NaLi2MoF6 [R-3], +1.5% uniaxial strain along [0001]; MACE-MPA-0 (machine-learned potential); lowest optical phonon frequency at Γ (imaginary shown as negative): 107.9 cm-1
Ge$_5$Si$_3$ [No. 8], biaxially strained by -2% in the (010) plane; DFT-HSE06; lowest optical phonon frequency at Γ (imaginary shown as negative): 72.26 cm-1
HgSiAsH [No. 156]; rev-vdW-DF2; lowest optical phonon frequency at Γ (imaginary shown as negative): 19.03 cm-1
CsInS$_2$ [No. 166]; DFT-PBEsol; lowest optical phonon frequency at Γ (imaginary shown as negative): 56.21 cm-1; Tr(κ$_L$)/3 at 300 K: 1.845 W/mK; κ$_L$ (⊥ c, 300 K): 1.884 W/mK; lattice contribution to the c-axis thermal conductivity at 300 K: 1.767 W/mK; direction-averaged lattice contribution to the thermal conductivity at 300 K with every element isotopically pure: 1.846 W/mK
IrAuCu$_2$ [No. 160]; DFT-HSE06; lowest optical phonon frequency at Γ (imaginary shown as negative): 50.32 cm-1
PdSi$_2$ [No. 140], lattice fixed to that of CoSi$_2$; DFT-PBEsol; lowest optical phonon frequency at Γ (imaginary shown as negative): -75.06 cm-1
alpha-Bi, biaxially strained by -0.8% in the (11-20) plane; DFT-HSE06; lowest optical phonon frequency at Γ (imaginary shown as negative): 91.06 cm-1
NiSnF6 [R-3]; PBEsol+U; lowest optical phonon frequency at Γ (imaginary shown as negative): 152.4 cm-1